First-principles data

uncovered (-111) face of HfO2 in the monoclinic phase, one impact of a neutral 25 eV Xe atom, θ = 0°, aim point 0.1 Å from the topmost Hf atom, impact parameters 1.69 Å to O at the top and 0.10 Å to Hf at 0.9 Å below the top, T = 0 K, at peak force on the projectile
functional: r²SCAN
remark: not checked against measurements; one trajectory, not a mean
potential energy (relative to the slab at rest and the projectile far away): 16.31 eV